First-principles data

Compound & Case & Functional & Remark & Al 2p3/2 core-level shift with respect to the substrate line [eV] \\
\hline
F-terminated amorphous Al2O3 (7.2 F nm⁻²) & surface Al atom (bonded to F and 3 O; 1.6 Å below the adsorbate-free surface's top heavy atom) beside intact adsorbed AlMe2(OiPr), coverage 0.90 per nm² & HSE06 ΔSCF on r²SCAN+rVV10 geometries & its lab check passed, but had no case like this; one small patch, and a learned potential made the glass; the surface is metastable, as it has a lower form; a bond of the surface opens & -0.10 \\